Compound	Space group	System	Theory	Calculated Eg^dir [eV]
BeMg3O4	I-42m, #121	-	HISS	6.780
MgHgO2	R-3m, #166	external pressure of 8 GPa	PBEsol	2.167